Computed values

single copper atom on the (100) face of nickel / r2SCAN+rVV10 (remark: this method missed its lab check on metal adatoms) / adatom adsorption energy, E_ads = E(slab+atom) − E(slab) − E(atom): -3.733 eV
initially clean a-InGaZnO4 after O → 2 F exchange at 1.7 O sites per nm², A = 1.16 nm² per surface cell / HSE06//r2SCAN+rVV10 (remark: one patch of a glass that a learned potential made) / VBM position of the slab on the absolute vacuum scale: -8.23 eV / conduction band minimum of the slab relative to vacuum: -5.13 eV
an extra Mo atom in amorphous Mo2C, relaxed from the largest voids, mean over sites / PBEsol on r2SCAN geometries (remark: the same calculation in r2SCAN missed its lab check; a learned potential made the glass; other atoms move most in some hops; single hops understate the barrier to diffusion) / lowest barrier for a single hop: 2.63 eV / E_sol at the saddle point of the easiest hop, referenced to bulk Mo: 3.44 eV
SiH2Cl2 on the mono-H-terminated diamond(100)-(2×1) surface, one H per dimer atom, undissociated, 0.99 molecules/nm² / r2SCAN+rVV10 / min. nonbonded d(Si···H), Si in adsorbate, H in surface: 3.12 Å / largest Δr(Si–Cl) upon adsorption: 0.004 Å / largest Δr(Si–H) upon adsorption: -0.001 Å
wurtzite GaN with Zn on 8.33% of the cation sites and Zr on 8.33% of the cation sites, (0001) film at 0% biaxial strain, one quasi-random Ga40Zn4Zr4N48 cell / DFT-LDA (remark: not checked against measurements) / stiffened longitudinal acoustic velocity along c: 7.53 km s⁻¹
reaction Al(N(CH3)3)* → Al* + N(CH3)3* on Rh(111) precovered with 9.9 AlCl per nm², lateral cell area: 1.01 nm² / r2SCAN+rVV10//rev-vdW-DF2 (remark: the same calculation in rev-vdW-DF2 missed its lab check on clean surfaces' barriers; the layer rearranges into a higher form than its reference, and a lower one may exist; the saddle has no imaginary mode on a rigid slab; the surface itself rearranges; the slab's lower magnetic state isn't used) / activation energy of the reverse reaction from the separately adsorbed products: 1.10 eV
B_Al at the 180° (10-10) domain wall in wurtzite AlN, IDB*-type inversion domain wall (zigzag), defect in the 0 charge state, areal defect density 1/185 Å⁻² / r2SCAN on r2SCAN+rVV10 geometries (remark: not checked against measurements) / defect–domain-wall binding energy (positive = attractive): 0.171 eV / abs(E_domain 1 − E_domain 2) of the defect: 0.000 eV
short-circuited Ru(0001)/Hf0.5Zr0.5O2(111)/Ru(0001) capacitor with a polar Pca2_1 film, 6 cation planes thick, ordered alloy, hcp Ru strained to fit the film, abrupt single-domain model, polarization counted from cubic fluorite, with Ta in place of all the outermost cations and 1/2 O added for each outermost cation at its top interface, polarized toward the top interface / PBEsol on r2SCAN+rVV10 geometries (remark: not checked against measurements; the film became distorted at an interface) / internal electric field along the film normal (positive along the polarization): -2.4 MV/cm
non-crystalline RuO2 skin on Ru(0001) carrying 3.8 OH groups per nm² (native oxide of ruthenium, modelled), tricarbonyl(trimethylenemethane)ruthenium adsorbed on a full inhibitor layer of bis(dimethylamino)dimethylsilane (bound by SiMe2(NMe2)2 + H* → SiC4H12N* + C2H7N; 1.9 per nm²), slab cell with a surface area of 1.57 nm² / optB88-vdW//r2SCAN+rVV10 (remark: not checked against measurements; its electronic state is in doubt; one patch of a glass that a learned potential made) / energy change on adsorption of the intact molecule (negative if bound): -0.74 eV
H_i defect in amorphous In-Ga-Zn oxide, cation ratio In:Ga:Zn = 2:1:3, mean over 3 sites with 1 In + 1 Ga around the site, Fermi level at the conduction band minimum, against ½H2 / HSE (remark: a learned potential made the glass; not checked against measurements) / formation energy in charge state -1 (hydride configurations only for charge -1): 1.18 eV
freestanding (101)-oriented rutile GeO2 (P42/mnm) film 6 cation layers thick, 2×1 supercell, 1 H2O adsorbed on each surface per 46 Å² cell / r2SCAN+rVV10 (remark: this method missed its lab check) / E_surf (mean of both faces, relative to the crystal and free H2O at 0 K): 1.45 J/m^2 / reaction energy per H2O taken up by the bare film (negative if exothermic): -1.789 eV
bare Co(0001), ordered monolayer of the phosphonic acid C11H25O4P (R-PO(OH)2 → RPO3H* + ½ H2, R = 11-hydroxyundecyl), 3.17 molecules per nm², 1 per cell / rev-vdW-DF2 (remark: this kind of calculation missed its lab check; such changes were mostly too negative) / coating-induced work function change: -0.56 eV
CH3(ads) on clean Cu(111), undissociated, 1.14 molecules/nm² / RPBE / shortest bond from adsorbate C to surface Cu: 2.28 Å
amorphous In-Ga-Zn oxide (In:Ga:Zn = 1:3:2), 12 In atoms, defect-free, quenched sample 4 / HSE06 on r2SCAN geometries (remark: such values missed their lab check, which had only other elements; a learned potential made the glass) / mean absolute ¹¹⁵In NQCC (C_Q) over all In nuclei: 212 MHz / ⟨abs(C_Q)⟩ of ¹¹⁵In over the 7 sites with 5 In–O bonds each: 210 MHz / ⟨abs(C_Q)⟩ of ¹¹⁵In over the 5 sites with 6 In–O bonds each: 215 MHz
reaction Mo(CH2CHCH2)Cp(CO)2* → MoCp(CO)2* + CH2CHCH2* on Mo(110) precovered with 11.4 H per nm², lateral cell area: 1.75 nm² / r2SCAN+rVV10//rev-vdW-DF2 (remark: the same calculation in rev-vdW-DF2 missed its lab check on clean surfaces' barriers; an adsorbed state may be short-lived; the path may rise further; only an estimate, as no saddle converged) / activation energy from the adsorbed reactant: 0.30 eV
amorphous In-Ga-Zn oxide (In:Ga:Zn = 4:1:1), O atom (bonded to 3 In; 3.09 Å from the defect) at an O vacancy holding two H (charge 0; as two H on metals; the missing O was bonded to 3 In and 1 Zn; nearest metals In at 2.1 Å, In at 2.1 Å, In at 2.1 Å, In at 3.3 Å and In at 3.8 Å) / HSE06 on r2SCAN geometries (remark: such values missed their lab check; a learned potential made the glass; includes a lasting rearrangement of the glass) / nuclear quadrupole coupling constant C_Q of ¹⁷O: 2.87 MHz
unpassivated silicon (100) in the p(2×2) tilted-dimer structure, surface Si atom (bonded to 3 Si, and to N of the adsorbate; 0.2 Å below the adsorbate-free surface's top heavy atom) beside reacted SiH3(NEt2) (split into SiH3 (on Si) and C4H10N (on Si)), surface coverage 0.85 nm⁻² / PBEsol ΔSCF on r2SCAN+rVV10 geometries (remark: its lab check passed, but had no case like this; other products may be lower) / silicon 2p3/2 ionisation energy referred to the adsorbate-free surface's vacuum level after calibration against a single measured line: 104.87 eV / silicon 2p3/2 core-electron binding energy shift (ΔCEBE) from the same level in the substrate: 0.53 eV
the gas-phase dissociative electron attachment e⁻ + OsF6 → OsF5⁻ + F / PBE0-D3(BJ)//ωB97X-D3(BJ) (remark: not checked against measurements) / thermochemical threshold Eth(0 K): -0.56 eV
LaAlSi2 (space group P-3m1), structure optimized with r2SCAN / HSE / a-axis ρ₀λ figure of merit in the constant-mean-free-path approximation: 17.9 ×10⁻¹⁶ Ω m² / ρ₀λ product along c (constant mean free path approximation): 143 ×10⁻¹⁶ Ω m² / ρλ product (constant mean free path, from the direction-averaged conductivity): 25.2 ×10⁻¹⁶ Ω m²
reaction Ta(cyclo[CCHCHCHCH])(Cp)* → Ta(Cp)* + cyclo[CCHCHCHCH]* on Si-terminated TaSi2(10-12) / rev-vdW-DF2 (remark: this method missed its lab check) / activation energy from the adsorbed reactant: 0.86 eV
Al, iridium substitutional / RPBE (remark: the same calculation in PBEsol missed its lab check) / relaxation volume: -10.4 Å^3 / slope of the defect formation energy versus biaxial strain in the (111) plane (tensile positive): 53 meV/% / ∂E_form/∂ε for [100] uniaxial loading with free lateral relaxation, tensile strain positive: 14 meV/%
chlorine-passivated silicon (001) surface with 2×1 periodicity, reaction P(SiH3)3(g) + Cl* → P(SiH3)2* + SiH3Cl(g) (exchange with a surface group; the two bonds swap partners) at a surface Ge atom next to Si, lateral cell area of 2.36 nm² / HSE06-D3(BJ)//r2SCAN+rVV10 (remark: not checked against measurements) / transition-state energy relative to the adsorbed state: 0.80 eV / energy of the transition state above the separated reactants: 0.36 eV / reverse barrier from the adsorbed products: 0.59 eV
amorphous In-Ga oxide (In:Ga = 2:1), Ga atom (bonded to 5 O at 1.90 to 2.04 Å), defect-free, quenched sample 2 / r2SCAN with semicore states (remark: such values missed their lab check; a learned potential made the glass) / ⁷¹Ga NMR quadrupolar coupling parameter C_Q: 21.0 MHz
one Cl atom replacing one Si atom 5.1 Å under the Si-terminated (011) face of PtSi, lattice constants ordered b < a < c / BEEF-vdW on rescaled rev-vdW-DF2 geometries (remark: the same calculation in rev-vdW-DF2 missed its lab check on pure metals) / E_sub (Cl from HCl(g) − ½H2(g), Si to Si(s)): 2.99 eV